Computed values

Within r2SCAN+rVV10, C20H14CdO10 (P-1) is found to have a modulus of elasticity in shear of 8.9 GPa, an E of 23.5 GPa, a ν of 0.32, a density of 2.04 g/cc, a B of 18.1 GPa and a universal anisotropy index A^U of 6.0.
Within DFT-r2SCAN, HfTi2NiPd3As4 (Pm) is found to have an elastic constant C11 of 186 GPa, an elastic constant C12 of 106 GPa, an elastic constant C13 of 96.7 GPa, an elastic constant C22 of 196 GPa, an elastic constant C23 of 115 GPa and an elastic constant C33 of 252 GPa.
Within r2SCAN+rVV10, C5H15Cl2NPW (P-1) is found to have an average electron effective mass of 5.80 m_0.
Within r2SCAN+rVV10, PaTe2I2 (C2/m) is found to have a heat of formation of -0.93 eV per atom.
MgTiZnIn (Pmmm) was studied in DFT-r2SCAN, where its absolute value of the nuclear quadrupole coupling constant of titanium equals 3.72 MHz, its Ti NQR frequency ν_NQR (highest line) equals 0.717 MHz, its main component Vzz of the EFG tensor at Zn equals 4.66 ×10²¹ V/m², its EFG asymmetry (Zn) equals 0.60, its absolute value of the nuclear quadrupole coupling constant of zinc equals 13.8 MHz and its Zn NQR frequency ν_NQR (highest line) equals 3.89 MHz.
Within DFT-r2SCAN, Ru2HfGa (Fm-3m) is found to have a Ga 4p orbital occupancy per atom of 2.1 and a mean energy of the filled gallium 4p states measured from the Fermi level of -3.20 eV.
TlTmGeCl6 (P312) was studied in r2SCAN+rVV10, where its energy separation between the two highest valence bands equals 1.12 eV.
Within DFT-r2SCAN, ScMgAg (P-62m) is found to have a Bader volume averaged over Sc sites of 13.9 Å^3, a Bader volume averaged over Mg sites of 8.0 Å^3 and a Bader volume averaged over Ag sites of 40.3 Å^3.
Ca2AgZn2P3 (P63/mmc) was studied in DFT-r2SCAN, where its nearest-neighbour bond length d(Ag–P) equals 2.40 Å, its nearest-neighbour bond length d(Zn–P) equals 2.48 Å and its nearest-neighbour bond length d(Ca–P) equals 2.97 Å.
Within r2SCAN+rVV10, Tl2Y2ZrSe6 (C2/m) is found to have a heat of formation of -1.58 eV per atom.
La2Pd4AlGe3 (P-4m2) was studied in DFT-r2SCAN, where its Bader volume averaged over La sites equals 21.6 Å^3, its Bader volume averaged over Pd sites equals 21.8 Å^3, its Bader volume averaged over Al sites equals 9.6 Å^3 and its Bader volume averaged over Ge sites equals 18.0 Å^3.
Within DFT-r2SCAN, Ba2Pd6SnSb (C2/m) is found to have an elastic constant C11 of 104 GPa, an elastic constant C12 of 54.4 GPa, an elastic constant C13 of 60.7 GPa, an elastic constant C22 of 98.8 GPa, an elastic constant C23 of 57.5 GPa and an elastic constant C33 of 107 GPa.
Within DFT-r2SCAN, indium phosphate (Pnma) is found to have an elastic constant C11 of 224 GPa, an elastic constant C12 of 81.5 GPa, an elastic constant C13 of 82.1 GPa, an elastic constant C22 of 172 GPa, an elastic constant C23 of 53.5 GPa and an elastic constant C33 of 139 GPa.
Y6SbAs2S3 (C2/m) was studied in DFT-r2SCAN, where its modulus of elasticity in shear equals 54.5 GPa, its E equals 134 GPa, its ν equals 0.23, its density equals 5.25 g/cc, its B equals 83.2 GPa and its universal anisotropy index A^U equals 0.71.
TaCoRhIr (Pmmm) was studied in DFT-r2SCAN, where its K0 equals 265 GPa.
Ag2FeCrO4 (P-3m1) was studied in r2SCAN+U shifted to the HSE06 gap, where its refractive index in the long-wavelength limit equals 2.45, its electronic contribution to the dielectric constant equals 6.02, its index of refraction n for 589 nm light equals 2.62, its long-wavelength refractive-index anisotropy equals 0.094, its double refraction for 589 nm light equals 0.113 and its lowest photon energy with direct absorption coefficient α_dir ≥ 1 μm⁻¹ equals 2.85 eV.
TiNbMoRh (P4mm) was studied in DFT-r2SCAN, where its average Bader charge of Ti equals 1.29 e, its average Bader charge of Nb equals 0.85 e, its average Bader charge of Mo equals -0.80 e and its average Bader charge of Rh equals -1.34 e.
Within DFT-r2SCAN, zirconium pyroarsenate (C2/c) is found to have an energy separation between the two highest valence bands of 0.00 eV.
MgHg2F6 (P42/mnm) was studied in r2SCAN + SOC, where its r2SCAN gap with SOC equals 2.13 eV.
Within r2SCAN + SOC, BaAcMnS4 (Cmcm) is found to have a magnetocrystalline anisotropy energy per unit volume of 0.061 MJ/m³, a magnetocrystalline anisotropy energy of 0.065 meV per magnetic atom, a magnetic anisotropy field HK of 0.56 T, a magnetic hardness parameter of 1.02, a theoretical (BH)_max of 15 kJ/m³ and a spin magnetization of 0.27 T.
Within DFT-r2SCAN, CsB3O3F2(OH)2 (P21/c) is found to have a nearest-neighbour bond length d(H–O) of 0.97 Å, a nearest-neighbour bond length d(B–O) of 1.36 Å, a nearest-neighbour bond length d(B–F) of 1.41 Å and a nearest-neighbour bond length d(Cs–F) of 3.03 Å.
Within r2SCAN+rVV10, Ta2W2O11 (R-3m) is found to have a band-gap shift per unit pressure of 20.6 meV/GPa, a calculated dE_g/d ln V of -0.87 eV, a calculated rate of change of the minimum vertical gap with the natural logarithm of volume of -0.95 eV and a B of 42.4 GPa.
Sr2CdZn4Sn3 (P-4m2) was studied in DFT-r2SCAN, where its real part of the dielectric function at 633 nm equals 8.7 and its imaginary dielectric function ε2(633 nm) equals 26.
Cu2Au6In (C2/m) was studied in DFT-r2SCAN, where its ħω_p (intraband, unscreened) equals 7.45 eV, its lowest bare plasma energy over all polarisations equals 6.88 eV, its −ε1/ε2 at 633 nm equals 2.1, its solar energy absorption of an opaque layer equals 22 %, its light transmittance τv of a 10 nm layer equals 44 % and its width of the hyperbolic region equals 0.00 eV.
Within DFT-r2SCAN, C16H12 (P21/c) is found to have a r2SCAN band gap without spin-orbit coupling of 2.79 eV.
Sc2SiSe (R-3m) was studied in DFT-r2SCAN, where its volume-normalised absorption cross-section of a small spherical particle in water over 400–700 nm equals 17 μm²/μm³ and its volume-normalised absorption cross-section of a small spherical particle in water over 700–1350 nm equals 5.9 μm²/μm³.
MgCdO2 (Pmmn) was studied in DFT-r2SCAN, where its convex hull distance ΔE_hull equals 69 meV atom⁻¹, its atomization energy per atom equals 4.16 eV per atom and its density equals 6.22 g/cc.
Eu3Al2P4 (C2/c) was studied in DFT-r2SCAN, where its Bader volume averaged over Eu sites equals 20.9 Å^3, its Bader volume averaged over Al sites equals 6.5 Å^3 and its Bader volume averaged over P sites equals 34.1 Å^3.
CuNiAlF6 (P-31c) was studied in r2SCAN+U, where its band-gap shift per unit pressure equals -43.9 meV/GPa, its calculated dE_g/d ln V equals 2.77 eV, its calculated rate of change of the minimum vertical gap with the natural logarithm of volume equals 2.55 eV, its d ln M/d ln V equals 0.07 and its B equals 63.1 GPa.
Na2MnNp2S6 (C2/m) was studied in DFT-r2SCAN, where its calculated E_gap equals 0.90 eV.
CuGaCrSe4 (P4122) was studied in DFT-r2SCAN, where its Cu 3d orbital occupancy per atom equals 9.6, its mean energy of the filled copper 3d states measured from the Fermi level equals -2.21 eV, its Ga 4s orbital occupancy per atom equals 1.1, its mean energy of the filled gallium 4s states measured from the Fermi level equals -6.79 eV, its Ga 4p orbital occupancy per atom equals 1.8 and its Cr 3d orbital occupancy per atom equals 4.8.
Within DFT-r2SCAN, SrPdGa (P63/mmc) is found to have a reflection dip wavelength λ_dip of 400 nm and a reflectance at the dip minimum of 34 %.